DFT results

orthorhombic ScAl2B6 in Pbam by r²SCAN → density 3.35 g/cm3, energy above the convex hull of competing phases 18 meV/atom, crystal binding energy relative to isolated atoms 5.73 eV per atom, density of states at the Fermi energy 0.18 per eV per atom
trigonal Zr5Te6 in P-3m1 by PBEsol → density 7.38 g/cm3, energy above the convex hull of competing phases 27 meV/atom, density of states at the Fermi energy 0.53 per eV per atom
Er4C2O in R-3m by r²SCAN → density 9.46 g/cm3, energy above the convex hull of competing phases 8 meV/atom, density of states at the Fermi energy 0.29 per eV per atom
anti-CdI2-type Ti2O in P-3m1 by r²SCAN → density 5.11 g/cm3, energy above the convex hull of competing phases 6 meV/atom, crystal binding energy relative to isolated atoms 6.05 eV per atom, density of states at the Fermi energy 0.31 per eV per atom [experimental value: density = 5 g/cm³ (hexagonal, X-ray density)]
double perovskite Ca2AlNbO6 by r²SCAN → density 4.44 g/cm3, energy above the convex hull of competing phases -26 meV/atom, crystal binding energy relative to isolated atoms 6.41 eV per atom
monoclinic Ca2MnTiO6 in P2_1/c by r²SCAN → density 4.34 g/cm3, energy above the convex hull of competing phases -11 meV/atom, crystal binding energy relative to isolated atoms 5.96 eV per atom
CaSnF4 in P4/nmm by r²SCAN → density 4.36 g/cm3, energy above the convex hull of competing phases 100 meV/atom, crystal binding energy relative to isolated atoms 4.71 eV per atom
rhombohedral BiGeTe3 in R-3 by r2SCAN+D4 → density 6.41 g/cm3, energy above the convex hull of competing phases -35 meV/atom
tetragonal Ca3MgSe4 in P4/mmm by r2SCAN+rVV10 → density 3.90 g/cm3, energy above the convex hull of competing phases 35 meV/atom, crystal binding energy relative to isolated atoms 4.49 eV per atom
orthorhombic Mg2Pd6P in Immm by r²SCAN → density 8.30 g/cm3, energy above the convex hull of competing phases 23 meV/atom, crystal binding energy relative to isolated atoms 4.10 eV per atom, density of states at the Fermi energy 0.44 per eV per atom
monoclinic Fe8In2Sn in C2/m by r²SCAN → density 8.44 g/cm3, energy above the convex hull of competing phases 113 meV/atom, crystal binding energy relative to isolated atoms 4.01 eV per atom, density of states at the Fermi energy 0.47 per eV per atom
CaHgSn in P63mc by r2SCAN+rVV10 → density 7.70 g/cm3, energy above the convex hull of competing phases -49 meV/atom, crystal binding energy relative to isolated atoms 2.77 eV per atom, density of states at the Fermi energy 0.11 per eV per atom
orthorhombic Ta4BTe8 in Pbam by r2SCAN+rVV10 → density 8.53 g/cm3, energy above the convex hull of competing phases -23 meV/atom, crystal binding energy relative to isolated atoms 5.07 eV per atom, density of states at the Fermi energy 0.25 per eV per atom
AgMnVO4 in Pnma by r2SCAN+U → density 5.26 g/cm3, energy above the convex hull of competing phases 11 meV/atom
orthorhombic LiNiSnO4 in Imma by r2SCAN+U → density 5.36 g/cm3, energy above the convex hull of competing phases 40 meV/atom
rhombohedral Pr3Rh7Pd2 in R-3m by r²SCAN → density 10.38 g/cm3, energy above the convex hull of competing phases 13 meV/atom, density of states at the Fermi energy 0.76 per eV per atom
orthorhombic Hf3PdC in Cmcm by r²SCAN → density 12.82 g/cm3, energy above the convex hull of competing phases -5 meV/atom, crystal binding energy relative to isolated atoms 6.97 eV per atom, density of states at the Fermi energy 0.54 per eV per atom
tetragonal HfGeO4 (hafnium germanate) in I4_1/amd by r²SCAN → density 7.52 g/cm3, crystal binding energy relative to isolated atoms 6.41 eV per atom
HfTi3N in Pmn21 by r²SCAN → density 7.18 g/cm3, energy above the convex hull of competing phases 54 meV/atom, crystal binding energy relative to isolated atoms 5.89 eV per atom, density of states at the Fermi energy 0.59 per eV per atom
monoclinic RbMo3Cl7 in C2/c by r2SCAN+U+rVV10 → density 3.52 g/cm3, energy above the convex hull of competing phases 274 meV/atom
rhombohedral ordered Sn0.75Ge0.25Te in R3m by r2SCAN+rVV10 → density 6.25 g/cm3, energy above the convex hull of competing phases 19 meV/atom, crystal binding energy relative to isolated atoms 3.27 eV per atom
alpha-sodium metavanadate by r²SCAN → density 2.92 g/cm3, energy above the convex hull of competing phases -45 meV/atom, crystal binding energy relative to isolated atoms 5.36 eV per atom [experimental value: density = 2.91 g/cm³ (α, monoclinic, single crystal, calculated from measured cell, X-ray density)]
MgHgCd2Se4 in I-42m by r²SCAN → density 5.61 g/cm3, energy above the convex hull of competing phases 9 meV/atom, crystal binding energy relative to isolated atoms 2.61 eV per atom
δ-strontium metasilicate by r²SCAN → density 3.66 g/cm3, energy above the convex hull of competing phases 38 meV/atom, crystal binding energy relative to isolated atoms 6.23 eV per atom [experimental value: SrSiO3 (monoclinic, C2/c): density = 3.65 g/cm³]
triclinic Pd13Se2 in P-1 by r²SCAN → density 11.04 g/cm3, energy above the convex hull of competing phases 39 meV/atom, crystal binding energy relative to isolated atoms 3.97 eV per atom, density of states at the Fermi energy 0.81 per eV per atom
rhombohedral Ca2B in R-3m, no spin by r²SCAN → density 1.69 g/cm3, density of states at the Fermi energy 0.85 per eV per atom
Dy4PdGa12 in Im-3m by r²SCAN → density 8.46 g/cm3, energy above the convex hull of competing phases -11 meV/atom, density of states at the Fermi energy 0.18 per eV per atom
monoclinic Mo3MnB4 in Pm by r²SCAN → density 7.99 g/cm3, energy above the convex hull of competing phases 31 meV/atom, crystal binding energy relative to isolated atoms 6.09 eV per atom, density of states at the Fermi energy 0.35 per eV per atom
orthorhombic Sc3NbP2 in Pmc2_1 by r²SCAN → density 4.50 g/cm3, energy above the convex hull of competing phases 87 meV/atom, crystal binding energy relative to isolated atoms 5.31 eV per atom, density of states at the Fermi energy 0.41 per eV per atom
monoclinic Li6NBr3 in P2_1/c by r²SCAN → density 2.77 g/cm3, energy above the convex hull of competing phases 17 meV/atom, crystal binding energy relative to isolated atoms 3.05 eV per atom
Nb3Se2 in I4/mmm by r²SCAN → density 7.15 g/cm3, energy above the convex hull of competing phases 18 meV/atom, crystal binding energy relative to isolated atoms 5.59 eV per atom, density of states at the Fermi energy 0.37 per eV per atom
Cs6ScS4 in P63mc by r2SCAN+rVV10 → density 3.74 g/cm3, energy above the convex hull of competing phases -23 meV/atom, crystal binding energy relative to isolated atoms 3.40 eV per atom, density of states at the Fermi energy 0.24 per eV per atom